Computed values

We ran DFT (r2SCAN) on the 197Au Mössbauer spectrum of PdPtCuAu (P4mm) and found that its gold quadrupole splitting Δ is 0.41 mm/s, its EFG tensor eigenvalue V_zz for Au is 3.87 ×10²¹ V/m² and its EFG asymmetry (Au) is 0.00. We ran DFT (r2SCAN) on the 193Ir Mössbauer spectrum of Y4Mg3Ir (P4/mmm) and found that its iridium quadrupole splitting Δ is -1.15 mm/s, its EFG tensor eigenvalue V_zz for Ir is -7.46 ×10²¹ V/m² and its EFG asymmetry (Ir) is 0.00. We ran DFT (r2SCAN) on the 197Au Mössbauer spectrum of PuPd6Au (P4/mmm) and found that its gold quadrupole splitting Δ is 0.12 mm/s, its EFG tensor eigenvalue V_zz for Au is 1.13 ×10²¹ V/m² and its EFG asymmetry (Au) is 0.00. When the 193Ir Mössbauer spectrum of MgIr2Si2 (I4/mmm) is calculated with DFT (r2SCAN), the iridium quadrupole splitting Δ is -5.18 mm/s, the EFG tensor eigenvalue V_zz for Ir is -33.6 ×10²¹ V/m² and the EFG asymmetry (Ir) is 0.00. We ran DFT (r2SCAN) on the 193Ir Mössbauer spectrum of Sc2Ir2Ga3 (C2/m) and found that its iridium quadrupole splitting Δ is 2.54 mm/s, its EFG tensor eigenvalue V_zz for Ir is 14.9 ×10²¹ V/m² and its EFG asymmetry (Ir) is 0.82. When the 197Au Mössbauer spectrum of Ag6Au2In (C2/c) is calculated with DFT (r2SCAN), the gold quadrupole splitting Δ is -0.13 mm/s, the EFG tensor eigenvalue V_zz for Au is -1.27 ×10²¹ V/m² and the EFG asymmetry (Au) is 0.15. When the 197Au Mössbauer spectrum of BaAu2Al2 (I4/mmm) is calculated with DFT (r2SCAN), the gold quadrupole splitting Δ is 0.44 mm/s, the EFG tensor eigenvalue V_zz for Au is 4.13 ×10²¹ V/m² and the EFG asymmetry (Au) is 0.00. We ran DFT (r2SCAN) on the 197Au Mössbauer spectrum of Ba8MgAu2 (C2/m) and found that its gold quadrupole splitting Δ is -2.00 mm/s, its EFG tensor eigenvalue V_zz for Au is -18.8 ×10²¹ V/m² and its EFG asymmetry (Au) is 0.07. We ran r2SCAN+rVV10 on the 197Au Mössbauer spectrum of Cs2KAuO2 (P4_2/mnm) and found that its gold quadrupole splitting Δ is -6.27 mm/s, its EFG tensor eigenvalue V_zz for Au is -59.1 ×10²¹ V/m² and its EFG asymmetry (Au) is 0.01. When the 193Ir Mössbauer spectrum of Rh2IrPt9 (P4/mmm) is calculated with DFT (r2SCAN), the iridium quadrupole splitting Δ is 0.23 mm/s. When the 197Au Mössbauer spectrum of LaIr3AuB (P6/mmm) is calculated with DFT (r2SCAN), the gold quadrupole splitting Δ is -2.66 mm/s, the EFG tensor eigenvalue V_zz for Au is -25.1 ×10²¹ V/m² and the EFG asymmetry (Au) is 0.00. When the 197Au Mössbauer spectrum of ZrPdAu (I4mm) is calculated with DFT (r2SCAN), the gold quadrupole splitting Δ is -1.65 mm/s, the EFG tensor eigenvalue V_zz for Au is -15.6 ×10²¹ V/m² and the EFG asymmetry (Au) is 0.00. When the 197Au Mössbauer spectrum of Sr2Pt3AuZn4 (P-4m2) is calculated with DFT (r2SCAN), the gold quadrupole splitting Δ is 2.63 mm/s, the EFG tensor eigenvalue V_zz for Au is 24.8 ×10²¹ V/m² and the EFG asymmetry (Au) is 0.00. When the 197Au Mössbauer spectrum of Y3Au2Zn2Si4 (Immm) is calculated with DFT (r2SCAN), the gold quadrupole splitting Δ is 1.69 mm/s, the EFG tensor eigenvalue V_zz for Au is 15.8 ×10²¹ V/m² and the EFG asymmetry (Au) is 0.30. We ran DFT (r2SCAN) on the 197Au Mössbauer spectrum of Ag6AuIn2 (C2/m) and found that its gold quadrupole splitting Δ is -0.85 mm/s, its EFG tensor eigenvalue V_zz for Au is -7.99 ×10²¹ V/m² and its EFG asymmetry (Au) is 0.19. When the 197Au Mössbauer spectrum of AuZn2 (Cmcm) is calculated with DFT (r2SCAN), the gold quadrupole splitting Δ is 0.13 mm/s, the EFG tensor eigenvalue V_zz for Au is 1.21 ×10²¹ V/m² and the EFG asymmetry (Au) is 0.10.